Computed values

formula & space group & method & result \\
\hline
orthorhombic CeCoOs & Imma & r²SCAN & ρλ along the worst axis 21.3 ×10⁻¹⁶ Ω m²; spin polarisation of the current 34 % \\
tetragonal ZrIrPtZn & I-4m2 & r²SCAN & ρλ along the worst axis 32.3 ×10⁻¹⁶ Ω m² \\
monoclinic Ag$_{6}$InGa$_{5}$ & C2/m & r²SCAN & ρλ along the worst axis 12.4 ×10⁻¹⁶ Ω m² \\
KAu4Sn2 & I-4c2 & r²SCAN & ρλ along the worst axis 23.9 ×10⁻¹⁶ Ω m² \\
rhombohedral Y$_{4}$RhCu$_{2}$Zn & R-3m & r²SCAN & ρλ along the worst axis 14.8 ×10⁻¹⁶ Ω m² \\
hexagonal MgMn$_{3}$Ru$_{3}$As$_{4}$ & P-6m2 & r²SCAN & ρλ along the worst axis 45.4 ×10⁻¹⁶ Ω m²; spin polarisation of the current 1 % \\
hexagonal Ba$_{4}$SrAl$_{6}$ & P-6m2 & r²SCAN & ρλ along the worst axis 30.9 ×10⁻¹⁶ Ω m² \\
tetragonal BaZn$_{2}$Sn$_{2}$ & I4/mmm & r²SCAN & ρλ along the worst axis 46.6 ×10⁻¹⁶ Ω m² \\
orthorhombic TiTa$_{2}$B$_{4}$ & Immm & r²SCAN & ρλ along the worst axis 19.3 ×10⁻¹⁶ Ω m² \\
tetragonal RuInSn & P4/nmm & r²SCAN & ρλ along the worst axis 21.8 ×10⁻¹⁶ Ω m² \\
trigonal Sc$_{2}$Rh$_{3}$Zn & P-3m1 & r²SCAN & ρλ along the worst axis 18.8 ×10⁻¹⁶ Ω m² \\
monoclinic Y$_{6}$C$_{2}$TeS$_{3}$ & C2/m & r²SCAN & ρλ along the worst axis 52.4 ×10⁻¹⁶ Ω m² \\
monoclinic Sc$_{4}$Rh$_{2}$Pt$_{3}$ & C2/m & r²SCAN & ρλ along the worst axis 20.3 ×10⁻¹⁶ Ω m² \\
orthorhombic ZnPdRh$_{2}$O$_{6}$ & Cmmm & r²SCAN & ρλ along the worst axis 40.1 ×10⁻¹⁶ Ω m²; spin polarisation of the current -23 % \\
trigonal Sr$_{7}$Al$_{13}$ & P-3m1 & r²SCAN & ρλ along the worst axis 54.2 ×10⁻¹⁶ Ω m² \\
CaMg7Ni5 & Imm2 & r²SCAN & ρλ along the worst axis 22.1 ×10⁻¹⁶ Ω m² \\